thortveitite-type Ca2As2O7 (C2/m), H substituting for O (site 1 of 3), 1 in 21 by PBEsol (remark: doubtful: the cell's symmetry or starting geometry may have kept it from a lower structure) => ΔE_sub 3.20 eV
zinc metagermanate (Pnma, no. 62), germanium-site platinum, 1 out of 8 by TM (remark: doubtful: it includes the strain energy of another functional's geometry) => ΔE_sub 3.97 eV
Sn6V6Y (P6/mmm, no. 191), tin-site antimony (6-fold site), 1 out of 18 by r2SCAN+SOC => ΔE_sub -0.30 eV
ScLuY2O6 (P-6m2, no. 187), oxygen-site chlorine (next to 3 Lu), 1 out of 18 by MACE-MPA-0 (machine-learned potential) => ΔE_sub 4.97 eV
YRh2Sn (I4/mmm), In substituting for Sn, 1 in 8 by OFR2 (remark: doubtful: it includes the strain energy of another functional's geometry) => ΔE_sub 0.08 eV
Al9CoMoNb (P312, no. 149), aluminum-site zinc (site 3 of 4), 1 out of 27 by PBEsol => ΔE_sub 0.66 eV
SrMg2Pt (R3m), Fe substituting for Pt, 1 in 8 by PBEsol => ΔE_sub 3.52 eV
ordered InSe0.125S0.875 (Pm, no. 6), sulfur-site oxygen (site 4 of 7), 1 out of 14 by LDA (remark: doubtful: it includes the strain energy of another functional's geometry) => ΔE_sub -1.16 eV
Al3Cr (I4/mmm, no. 139), chromium-site antimony, 1 out of 8 by LDA (remark: doubtful: it includes the strain energy of another functional's geometry) => ΔE_sub 2.91 eV
Yb2Pd2In (P4/mbm), Pb substituting for In, 1 in 6 by PET-OMat-S (machine-learned potential) (remark: doubtful: it relaxed to a cell whose proportions differ from the given one's by over 8%) => ΔE_sub 0.28 eV
CuAl2-type NiTa2, tantalum-site tin, 1 out of 16 by HSE06 => ΔE_sub 0.30 eV
Al3Ru2 (I4/mmm, no. 139), ruthenium-site platinum, 1 out of 10 by r2SCAN+SOC => ΔE_sub -0.83 eV